Simulation summary

Compound & Space group & Method & Formation energy per atom [eV per atom] \\
\hline
BaSbO$_{3}$ & R-3, rhombohedral & DFT (PBEsol) & -2.10 \\